the aqueous cleavage of the Ge-Si bond of GeH-Si at a corner of a ten-atom cage cut from silicon and capped with H, as on a (111) face, with Si elsewhere (a cluster model of SiGe) by F⁻, 3 further explicit waters, etchant at 1 mol/L, direct path with no adduct by ωB97M-V/SMD//B3LYP-D4 (remark: this method missed its lab check; ωB97M-V's barriers for Ge and SiGe are far above those from measured etch rates) -> effective activation Gibbs energy at 25 °C (maximum rise above the lowest preceding minimum, reactants included) 169.2 kJ/mol, log10(k$_{Eyring}$/s⁻¹) per bond at 25 °C with 1 mol/L etchant -16.8, log10 of the bimolecular Eyring rate constant per bond (L mol⁻¹ s⁻¹, 25 °C, dilute limit) -16.8
aqueous cleavage of the Si-C bond of Si(OH)3-CH2NH2 (a cluster model of a low-k film, as made or after a plasma) by HF2⁻, associative pathway, 3 additional explicit waters, etchant concentration 1 mol/L by DLPNO-CCSD(T)/CBS//B3LYP-D4 plus ωB97M-V/SMD solvation (remark: this method missed its lab check; B3LYP-D4 and ωB97M-V disagree, so the saddle may be misplaced) -> effective activation Gibbs energy at 25 °C (maximum rise above the lowest preceding minimum, reactants included) 105.5 kJ/mol, log10(k$_{Eyring}$/s⁻¹) per bond at 25 °C with 1 mol/L etchant -5.7
aqueous cleavage of the Si-O bond of SiF3-OSi(CH3)3 (a cluster model of a silylated oxide or low-k film) by HF with H3O⁺, associative route in 1 M pre-associated etchant with 3 extra explicit solvent waters by PBE0-D3(BJ)/SMD//B3LYP-D4 (remark: this method missed its lab check) -> effective activation Gibbs energy at 25 °C (maximum rise above the lowest preceding minimum, reactants included) 59.9 kJ/mol, log10 k (Eyring, per bond, k in s⁻¹, 25 °C, 1 M preassociated etchant) 2.3
scission by HF(aq) with H$_{3}$PO$_{4}$(aq) of the Si–N bond in the Si(NHSiH$_{3}$)$_{2}$(OH)-NHSiH$_{3}$ cluster model of SiN_x, 3 extra explicit H2O, [preassociated etchant] = 1 M, associative alternative to the lowest-energy path found by PBE0-D3(BJ)/SMD//B3LYP-D4 (remark: this method missed its lab check; ωB97M-V's Si-N barriers are far below those from measured etch rates) -> effective activation Gibbs energy at 25 °C (maximum rise above the lowest preceding minimum, reactants included) 46.1 kJ/mol
Si etch reaction in which HF$_{2}$⁻(aq) accompanied by NH$_{4}$⁺(aq) cleaves the Si-Si bond of the model cluster SiH$_{2}$(SiH$_{3}$)-SiH$_{3}$, associative route in 1 M pre-associated etchant with 3 extra explicit solvent waters by ωB97M-V/C-PCM//B3LYP-D4 (remark: this method missed its lab check) -> effective activation Gibbs energy at 25 °C (maximum rise above the lowest preceding minimum, reactants included) 105.1 kJ/mol, log10 k (Eyring, per bond, k in s⁻¹, 25 °C, 1 M preassociated etchant) -5.6
acid hydrolysis of the Si–O bond in the SiO$_{2}$ cluster model Si(OH)$_{2}$F-OSiH$_{3}$ by aqueous H$_{3}$O⁺, associative pathway, 3 additional explicit waters, etchant concentration 1 mol/L by r²SCAN-D4/SMD//B3LYP-D4 (remark: this method missed its lab check; probably too high, as the hydronium must stay beside the bond) -> effective activation Gibbs energy at 25 °C (maximum rise above the lowest preceding minimum, reactants included) 77.1 kJ/mol, log10(k$_{Eyring}$/s⁻¹) per bond at 25 °C with 1 mol/L etchant -0.7
oxidation of the Si-Ge bond in the SiGe cluster model SiF$_{3}$-GeH$_{3}$ by aqueous peracetic acid, 3 extra explicit H2O, [etchant] = 1 M, multistep oxidation, not the lowest path found by r²SCAN-D4/SMD//B3LYP-D4 (remark: this method missed its lab check; ωB97M-V's barriers for Ge and SiGe are far above those from measured etch rates) -> effective activation Gibbs energy at 25 °C (maximum rise above the lowest preceding minimum, reactants included) 44.0 kJ/mol
scission by HF(aq) with H$_{3}$PO$_{4}$(aq) of the Si–N bond in the SiF$_{3}$-NHSiH$_{3}$ cluster model of SiN_x, 3 extra explicit H2O, [preassociated etchant] = 1 M, associative alternative to the lowest-energy path found by r²SCAN-D4/SMD//B3LYP-D4 (remark: this method missed its lab check; rough, as a constrained structure stands in for a saddle; the vibrations don't confirm a saddle; ωB97M-V's Si-N barriers are far below those from measured etch rates) -> effective activation Gibbs energy at 25 °C (maximum rise above the lowest preceding minimum, reactants included) 51.1 kJ/mol